Computed values

compound	method	remark	result
Si₀.₈₃₇C₀.₁₆₃:H glass (8 at.% H, mass density 2.190 g cm⁻³)	r2SCAN+rVV10	a learned potential made the glass	pressure -3.9 GPa
Si-Mg-O glass (cation ratio Si:Mg = 60:40)	r2SCAN+rVV10	a learned potential made the glass	density 2.66 g/cm³
Al-Zr-Hf-O glass (cation ratio Al:Zr:Hf = 64:30:6)	r2SCAN	a learned potential made the glass	static dielectric constant 13.982
germanium-antimony-selenium glass (20 at.% Ge, 22 at.% Sb and 58 at.% Se)	r2SCAN+rVV10	a learned potential made the glass	density 4.83 g/cm³